Computed values

With DFT-r2SCAN, we obtain for a neutral O interstitial defect (O_i) in rhombohedral MgAu4CuAl2 (R-3m) (32-site supercell) a largest displacement of a host atom of 0.775 Å. With PET-MAD-S 1.6 (machine-learned potential), we obtain for rhombohedral MgYSc2Zn4 (R-3m) a ΔHf of -0.35 eV per atom. With PET-MAD-S 1.6 (machine-learned potential), we obtain for Ca3MgAg2 (P4/mmm) an arithmetic mean of the Voigt and Reuss shear moduli of 16.62 GPa, a Young's modulus (Voigt–Reuss–Hill average) of 43.10 GPa, an elastic stiffness coefficient c11 of 53.19 GPa, an elastic stiffness coefficient c12 of 24.98 GPa, an elastic stiffness coefficient c13 of 29.15 GPa and an elastic stiffness coefficient c33 of 45.78 GPa. Calculations on W substituting for Hf (14-fold site) in Hf6BGe2 (P31m) (1 in 18) with DFT-PBEsol yield a near-Fermi-level density of states (DOS, window half-width ≈ 0.4 eV) of 0.512 states/eV per atom. Calculations on the (10-10) surface of hexagonal BaMgCu2 (P63/mmc) (7.8 Å thick) with DFT-PBEsol (remark: doubtful) yield a near-Fermi-level density of states (DOS, window half-width ≈ 0.2 eV) of 0.474 states/eV per atom. With rev-vdW-DF2, we obtain for a substitutional Sn impurity at the Sb site (Sn_Sb) in triclinic Bi2Sb2STe5 (P-1) (1 out of 6) (remark: doubtful: it includes the strain energy of another functional's geometry) a ΔE_sub of -0.12 eV. Calculations on Mg3CdAsSe2I (P1) with DFT-HSE06 yield a calculated density of 3.858 g cm⁻³, an avg. NN distance rNN of 2.594 Å, a lattice parameter a of 6.165 Å, a unit-cell parameter b of 6.167 Å, a unit-cell edge length c of 7.537 Å and a Cd–neighbour distance averaged over the 3 closest atoms of 2.643 Å. With DFT-r2SCAN, we obtain for a neutral Sn vacancy (site 3 of 6) in Sn6Ge3Si (Cm) (30-atom cell) a near-Fermi-level density of states (DOS, window half-width ≈ 0.4 eV) of 0.243 states/eV per atom. Calculations on orthorhombic Ti6MoCo5 (Cmmm) with DFT-PBEsol yield a Debye temperature from elastic constants of 441.9 K. Calculations on MgHg2ZnSe4 (I-42m) with PET-OMat-S (machine-learned potential) yield a ΔHf of -0.57 eV per atom. With DFT-HSE06, we obtain for a substitutional Ga impurity at the In site (Ga_In) in cubic AgInSn (F-43m) (1 out of 8) (remark: doubtful: it includes the strain energy of another functional's geometry) a ΔE_sub of 0.24 eV. Calculations on a substitutional Nb impurity at the Ge site (Nb_Ge) in stannite Cu2ZnGeTe4 (1 out of 5) with DFT-r2SCAN yield a total spin magnetic moment of the cell of 1 μB and a largest single-site spin moment (m_max) of 0.854 μB. Calculations on Bi substituting for S (site 2 of 3) in NaScP2S6 (Fdd2) (1 in 24) with r2SCAN+D3(BJ) yield a total spin magnetic moment of the cell of 1 μB and a largest single-site spin moment (m_max) of 0.288 μB. With SCAN+rVV10, we obtain for the (010) surface of orthorhombic CdSiN2 (Pna21) (6.7 Å thick) a conduction band minimum below the vacuum level of 4.06 eV. With r2SCAN+rVV10, we obtain for trigonal VRe2O8 (P-3m1) a largest single-site spin moment (m_max) of 2.188 μB. Calculations on the (010) surface of AgCuNiSn (P21/m) (6.5 Å film) with DFT-r2SCAN yield a surface energy of 1.04 J/m^2.